First-principles data

## Ca3Mg4 (space group I4/mmm)
DFT-r2SCAN results
ε_2^inter(3 eV): 2.7
ε_2^inter(5 eV): 2.1

## Al2AuBaMg (space group Imm2)
DFT-r2SCAN results
ε_2^inter(0.5 eV): 41
ε_2^inter(0.75 eV): 32
ε_2^inter(1 eV): 32
ε_2^inter(1.25 eV): 28
ε_2^inter(1.5 eV): 23
ε_2^inter(2 eV): 22

## Fe2RuTa (space group F-43m)
DFT-r2SCAN results
ε_2^inter(3 eV): 17
ε_2^inter(5 eV): 13

## CaMg5 (space group F-43m)
DFT-r2SCAN results
ε_2^inter(3 eV): 2.7
ε_2^inter(5 eV): 1.7

## Ti6Al2O (space group P-3m1)
DFT-r2SCAN results
ε_2^inter(3 eV): 15
ε_2^inter(5 eV): 6.8

## Bi4Pd5 (space group C2/m)
DFT-r2SCAN results
ε_2^inter(3 eV): 14
ε_2^inter(5 eV): 7.0

## Ba6Bi3O2 (space group I4/mmm)
r²SCAN+rVV10 results
ε_2^inter(3 eV): 6.3
ε_2^inter(5 eV): 6.2

## AuPd4Te (space group Cmmm)
DFT-r2SCAN results
ε_2^inter(0.5 eV): 46
ε_2^inter(0.75 eV): 45
ε_2^inter(1 eV): 43
ε_2^inter(1.25 eV): 35
ε_2^inter(1.5 eV): 30
ε_2^inter(2 eV): 20

## AsRh6Zn5 (space group Immm)
DFT-r2SCAN results
ε_2^inter(0.5 eV): 27
ε_2^inter(0.75 eV): 22
ε_2^inter(1 eV): 20
ε_2^inter(1.25 eV): 17
ε_2^inter(1.5 eV): 18
ε_2^inter(2 eV): 19

## AlFe2Si (space group P4/mmm)
DFT-r2SCAN results
ε_2^inter(0.5 eV): 16
ε_2^inter(0.75 eV): 6.8
ε_2^inter(1 eV): 4.7
ε_2^inter(1.25 eV): 6.6
ε_2^inter(1.5 eV): 9.6
ε_2^inter(2 eV): 18

## C2SSeTi4 (space group P-6m2)
DFT-r2SCAN results
ε_2^inter(0.5 eV): 58
ε_2^inter(0.75 eV): 47
ε_2^inter(1 eV): 38
ε_2^inter(1.25 eV): 28
ε_2^inter(1.5 eV): 17
ε_2^inter(2 eV): 13

## C2In2Nb3Sc (space group P3m1)
DFT-r2SCAN results
ε_2^inter(0.5 eV): 47
ε_2^inter(0.75 eV): 43
ε_2^inter(1 eV): 43
ε_2^inter(1.25 eV): 29
ε_2^inter(1.5 eV): 21
ε_2^inter(2 eV): 22

## SrAl2Si2 (space group P-3m1)
DFT-r2SCAN results
ε_2^inter(0.5 eV): 0.70
ε_2^inter(0.75 eV): 0.24
ε_2^inter(1 eV): 0.18
ε_2^inter(1.25 eV): 3.4
ε_2^inter(1.5 eV): 8.5
ε_2^inter(2 eV): 9.7

## Mo3TiVW (space group P21/m)
DFT-r2SCAN results
ε_2^inter(0.5 eV): 109
ε_2^inter(0.75 eV): 67
ε_2^inter(1 eV): 50
ε_2^inter(1.25 eV): 40
ε_2^inter(1.5 eV): 34
ε_2^inter(2 eV): 27

## CaCo4Si6 (space group I-42m)
DFT-r2SCAN results
ε_2^inter(0.5 eV): 31
ε_2^inter(0.75 eV): 15
ε_2^inter(1 eV): 5.7
ε_2^inter(1.25 eV): 5.5
ε_2^inter(1.5 eV): 9.5
ε_2^inter(2 eV): 16

## Ca2MgSr (space group P4/mmm)
DFT-r2SCAN results
ε_2^inter(3 eV): 3.4
ε_2^inter(5 eV): 2.3

## AuGa3Ni4 (space group P4/mmm)
DFT-r2SCAN results
ε_2^inter(0.5 eV): 71
ε_2^inter(0.75 eV): 38
ε_2^inter(1 eV): 29
ε_2^inter(1.25 eV): 22
ε_2^inter(1.5 eV): 17
ε_2^inter(2 eV): 13

## Ag4BaGe2 (space group Cmmm)
DFT-r2SCAN results
ε_2^inter(0.5 eV): 51
ε_2^inter(0.75 eV): 36
ε_2^inter(1 eV): 24
ε_2^inter(1.25 eV): 15
ε_2^inter(1.5 eV): 11
ε_2^inter(2 eV): 12

## AgOSc3 (space group Pm-3m)
DFT-r2SCAN results
ε_2^inter(0.5 eV): 34
ε_2^inter(0.75 eV): 26
ε_2^inter(1 eV): 20
ε_2^inter(1.25 eV): 19
ε_2^inter(1.5 eV): 24
ε_2^inter(2 eV): 16

## MgSi (space group P21/m)
DFT-r2SCAN results
ε_2^inter(0.5 eV): 2.6
ε_2^inter(0.75 eV): 3.8
ε_2^inter(1 eV): 7.6
ε_2^inter(1.25 eV): 12
ε_2^inter(1.5 eV): 16
ε_2^inter(2 eV): 18

## AlS8Ta4 (space group P63/mmc)
DFT-r2SCAN results
ε_2^inter(3 eV): 9.6
ε_2^inter(5 eV): 8.8

## Ir2La4Mg3 (space group P2/m)
DFT-r2SCAN results
ε_2^inter(3 eV): 9.5
ε_2^inter(5 eV): 7.2

## BPd2 (space group Pnnm)
DFT-r2SCAN results
ε_2^inter(0.5 eV): 11
ε_2^inter(0.75 eV): 8.9
ε_2^inter(1 eV): 8.4
ε_2^inter(1.25 eV): 7.8
ε_2^inter(1.5 eV): 9.4
ε_2^inter(2 eV): 11

## SrCuGa2Si (space group Imm2)
DFT-r2SCAN results
ε_2^inter(3 eV): 18
ε_2^inter(5 eV): 7.8

## AsEuLiS3 (space group P21/c)
DFT-r2SCAN results
ε_2^inter(0.5 eV): 5.7
ε_2^inter(0.75 eV): 4.6
ε_2^inter(1 eV): 3.4
ε_2^inter(1.25 eV): 2.1
ε_2^inter(1.5 eV): 1.6
ε_2^inter(2 eV): 1.2

## Mo7W (space group R-3m)
DFT-r2SCAN results
ε_2^inter(3 eV): 25
ε_2^inter(5 eV): 24

## AgCa2Zn5 (space group Cmcm)
DFT-r2SCAN results
ε_2^inter(3 eV): 4.7
ε_2^inter(5 eV): 3.9

## Pt3Ti (space group Pmmn)
DFT-r2SCAN results
ε_2^inter(3 eV): 30
ε_2^inter(5 eV): 8.2

## Rh2GeAs (space group Pmn21)
DFT-r2SCAN results
ε_2^inter(3 eV): 17
ε_2^inter(5 eV): 12

## CuSBr (space group P-3m1)
r²SCAN+rVV10 results
ε_2^inter(0.5 eV): 34
ε_2^inter(0.75 eV): 33
ε_2^inter(1 eV): 46
ε_2^inter(1.25 eV): 17
ε_2^inter(1.5 eV): 5.0
ε_2^inter(2 eV): 0.84

## Bi3C2Sc6 (space group I4/mmm)
DFT-r2SCAN results
ε_2^inter(0.5 eV): 30
ε_2^inter(0.75 eV): 19
ε_2^inter(1 eV): 10
ε_2^inter(1.25 eV): 10
ε_2^inter(1.5 eV): 8.3
ε_2^inter(2 eV): 11

## La4PdRh3 (space group Pmm2)
DFT-r2SCAN results
ε_2^inter(0.5 eV): 32
ε_2^inter(0.75 eV): 29
ε_2^inter(1 eV): 33
ε_2^inter(1.25 eV): 29
ε_2^inter(1.5 eV): 25
ε_2^inter(2 eV): 25